Calculated properties

C15 TiCo2, biaxially strained by +3% in the (110) plane, cell otherwise fixed
functional: PET-MAD-S 1.6 (machine-learned potential)
energy relative to the unstrained structure: 27.15 meV per atom
average in-plane normal stress (+ tensile, − compressive): 11.53 GPa

ordered Hg0.25Zn0.75Se0.75Te0.25 (Pmm2)
functional: DFT (PBEsol)
B0: 57 GPa

ordered Sr0.5Ca0.5Te (R-3m)
functional: DD-RSH-CAM
theoretical direct band gap: 3.659 eV

HgZn4STe4 (R3m), +0.5% uniaxial strain along [1-100]
functional: r²SCAN+D3(BJ)
cell volume per atom: 27.5 Å3/atom